DFT results

HSE06 predicts that a neutral Ir_{Al} center in Y3IrAl3SnGe in P3, #143 (27-atom cell) has a density of states within about 0.4 eV of the Fermi level of 0.252 states/eV per atom.

LAK predicts that Ir2W2PO9 in Cm (far pair) has a density of states within about 0.4 eV of the Fermi level of 0.308 states/eV per atom.

HSEsol gives a neutral Al_{Pd} center in Ta2PdAl3 in P6_3/mmc, #194 (36-atom cell) a density of states within about 0.4 eV of the Fermi level of 0.263 states/eV per atom.

PBEsol gives a neutral Nb vacancy in CaB2NbO6 in R-3 (40-atom cell) a density of states within about 0.4 eV of the Fermi level of 0.281 states/eV per atom.

PBEsol predicts that FeCu3O6 in Cmmm (remark: not the ground state) has a density of states within about 0.4 eV of the Fermi level of 0.604 states/eV per atom, a spin polarisation near the Fermi level of 6.13 % and a largest spin moment on one atom of 2.820 μB.

PBEsol predicts that an O_{N} center in Ti5C4N in R-3m, #166 (1 in 4) has a density of states within about 0.4 eV of the Fermi level of 0.255 states/eV per atom.

N12 predicts that Bi substituting for Sb in Hf3Sb in P1 (1 in 8) has a density of states within about 0.4 eV of the Fermi level of 0.726 states/eV per atom.

r2SCAN gives a Sn_{In} center in Pt3In in C2/m, #12 (1 in 8) a density of states within about 0.4 eV of the Fermi level of 0.599 states/eV per atom.